optB86b-vdW run on bilayer of SnSSe (S-Sn-Se from the bottom) on SnSSe (Se-Sn-S from the bottom) in AcB CaB stacking, anion positions in capital letters, lowest atomic plane first (remark: not checked against measurements) finished: VBM relative to the vacuum level above = -6.125 eV, conduction-band minimum (CBM) measured from the upper-surface vacuum level = -5.367 eV
DFT (LDA) run on a 6-layer stack of BN in Ab Bc Ab Ca Bc Ca stacking, sites lettered from the bottom, anions in capitals (remark: not checked against measurements) finished: VBM relative to the vacuum level above = -6.033 eV, conduction-band minimum (CBM) measured from the upper-surface vacuum level = -2.131 eV
r2SCAN+rVV10 run on 1L SnGeSSe (SnS-type, top Ge/Se, bottom Sn/S), after relaxation of an initially polar structure (remark: not checked against measurements) finished: VBM relative to the vacuum level above, at 0.80 of the Γ–X line measured from Γ = -5.113 eV, E_CBM(0.81 Γ→Y) − E_vac (top side) = -3.552 eV
DFT-PBEsol run on α-In2Se3-prototype monolayer AlGaSe2Te (top to bottom Se-Ga-Te-Al-Se), relaxed from a polar start, tetrahedral metal below and octahedral metal above (remark: not checked against measurements; rough, as the gap is nearly or fully closed; the polar form is unstable; another form is lower than the polar one) finished: VBM relative to the vacuum level above = -4.897 eV, conduction-band minimum (CBM) measured from the upper-surface vacuum level = -5.133 eV
optB86b-vdW run on 5-layer stack of InSe in AbbA CaaC BccB CaaC AbbA stacking, anion positions in capital letters, lowest atomic plane first (remark: not checked against measurements) finished: VBM relative to the vacuum level above = -5.565 eV, conduction-band minimum (CBM) measured from the upper-surface vacuum level = -4.962 eV
DFT (LDA) run on 1T-GeI2 bilayer in the AA (AbC AbC) configuration, anion positions in capital letters, lowest atomic plane first (remark: not checked against measurements) finished: VBM relative to the vacuum level above = -5.775 eV, conduction-band minimum (CBM) measured from the upper-surface vacuum level = -3.888 eV
DFT-PBEsol run on CuInP2S6-type monolayer of AgLaP2Se6, dipole-down state, relaxation started from a polar geometry (remark: not checked against measurements) finished: VBM relative to the vacuum level above = -5.835 eV, conduction-band minimum (CBM) measured from the upper-surface vacuum level = -4.213 eV
rev-vdW-DF2 with spin-orbit coupling run on a parallel bilayer of Sb2Te3 in AbCaB CaBcA stacking, sites lettered from the bottom, anions in capitals (remark: not checked against measurements; rough, as the gap is nearly or fully closed) finished: VB maximum at 0.05 of the Γ-to-M segment (upper vacuum level set to zero) = -4.871 eV, layer-projected weight of the valence band maximum (VBM) on layer 1 from the bottom = 50 %, layer-projected weight of the valence band maximum (VBM) on layer 2 from the bottom = 50 %, EC(Γ) − E_vac,top = -4.754 eV, fraction of the CBM probability density in layer 1 from the bottom = 50 %, fraction of the CBM probability density in layer 2 from the bottom = 50 %
rev-vdW-DF2 run on AbbA BcA-stacked SnSSe/GaSe heterobilayer with SnSSe on top (Se-Sn-S from the bottom), stacking listed bottom to top, anions in uppercase, layers strained to a common in-plane lattice constant (remark: not checked against measurements) finished: VBM relative to the vacuum level above = -6.303 eV, conduction-band minimum (CBM) measured from the upper-surface vacuum level = -5.668 eV
HSE06 on r2SCAN+rVV10 geometries run on bilayer of BiTeBr (Br-Bi-Te from the bottom) on BiTeBr (Te-Bi-Br from the bottom) in AbC BcA stacking, anion positions in capital letters, lowest atomic plane first (remark: not checked against measurements) finished: VB maximum position w.r.t. the vacuum above the slab (at 0.20 of the Γ→K segment) = -6.107 eV, layer-projected weight of the valence band maximum (VBM) on layer 1 from the bottom = 50 %, layer-projected weight of the valence band maximum (VBM) on layer 2 from the bottom = 50 %, EC(Γ) − E_vac,top = -3.977 eV, fraction of the CBM probability density in layer 1 from the bottom = 50 %, fraction of the CBM probability density in layer 2 from the bottom = 50 %
HSE06 on r2SCAN+rVV10 geometries run on bilayer with SnS2 below and SnSSe above, AbC AcB stacking, SnSSe layered Se-Sn-S from the bottom, stacking listed bottom to top, anions in uppercase, layers strained to a common in-plane lattice constant (remark: not checked against measurements) finished: vacuum-aligned VBM at Γ (upper-side vacuum) = -6.778 eV, layer-projected weight of the valence band maximum (VBM) on layer 1 from the bottom = 0.00 %, layer-projected weight of the valence band maximum (VBM) on layer 2 from the bottom = 100 %, M-valley conduction band edge Ec relative to the vacuum level on the upper side = -5.336 eV, fraction of the CBM probability density in layer 1 from the bottom = 72 %, fraction of the CBM probability density in layer 2 from the bottom = 28 %
DFT-PBEsol run on an NbOI2-type monolayer of ZrOI2, relaxed from a polar start (remark: not checked against measurements; it has no polar well) finished: VBM relative to the vacuum level above = -5.673 eV, conduction-band minimum (CBM) measured from the upper-surface vacuum level = -4.755 eV
DFT (r2SCAN) run on an α-In2Se3-type monolayer of Ga2Te3, relaxed from a polar start, fourfold metal below and sixfold above (remark: not checked against measurements; the polar form is unstable; another form is lower than the polar one) finished: VBM relative to the vacuum level above = -5.387 eV, conduction-band minimum (CBM) measured from the upper-surface vacuum level = -4.939 eV
rev-vdW-DF2 with spin-orbit coupling run on bilayer of GaSe-type GaInS2 (S-In-Ga-S from the bottom) on HfSe2 in AbC BccB stacking, stacking listed bottom to top, anions in uppercase, layers strained to a common in-plane lattice constant (remark: not checked against measurements) finished: vacuum-aligned VBM at Γ (upper-side vacuum) = -5.202 eV, layer-projected weight of the valence band maximum (VBM) on layer 1 from the bottom = 100 %, layer-projected weight of the valence band maximum (VBM) on layer 2 from the bottom = 0.00 %, M-valley conduction band edge Ec relative to the vacuum level on the upper side = -4.903 eV, fraction of the CBM probability density in layer 1 from the bottom = 99 %, fraction of the CBM probability density in layer 2 from the bottom = 1 %
r2SCAN+rVV10 run on polar α-In2Se3-type monolayer Ga2S3 carrying a GaSe-type AlS monolayer on top, 1×1/1×1 supercell, strain on the polar layer, polarization pointing toward GaSe-type AlS, which sits on the polar layer's fourfold-coordinated side (remark: not checked against measurements) finished: VB maximum at 0.27 of the Γ-to-M segment (upper vacuum level set to zero) = -5.461 eV, layer-projected weight of the valence band maximum (VBM) on layer 1 from the bottom = 100 %, layer-projected weight of the valence band maximum (VBM) on layer 2 from the bottom = 0.00 %, M-valley conduction band edge Ec relative to the vacuum level on the upper side = -4.050 eV, fraction of the CBM probability density in layer 1 from the bottom = 6 %, fraction of the CBM probability density in layer 2 from the bottom = 94 %
DFT (r2SCAN) run on a CuInP2S6-type monolayer of CuBiP2Se6, relaxed from a polar start, dipole pointing up (remark: not checked against measurements) finished: VBM relative to the vacuum level above = -5.711 eV, conduction-band minimum (CBM) measured from the upper-surface vacuum level = -4.011 eV